First-principles data

CsPrCdSe3 (Cmcm) by r2SCAN+rVV10 → Pugh's ductility index (B/G) 1.59, compressional wave velocity 2.95 km/s, transverse wave speed cT 1.73 km/s, average sound speed v_avg 1.92 km/s, Debye temperature (ΘD) 178 K, minimum lattice thermal conductivity 0.35 W/m-K